Computed values

DFT (PBE) gives monoclinic ordered Sc0.25In0.25Ga0.5N (Pm, #6) (+4.5% axial strain in the [100] direction) a theoretical E_gap of 1.20 eV.
Experiment gives unstrained SiC (4H, P63mc) a band gap of 3.25 eV (300 K). GFN1-xTB (tight binding) gives 4H-SiC (P6_3mc, #186) (-0.8% axial strain in the [0001] direction) a theoretical E_gap of 2.45 eV.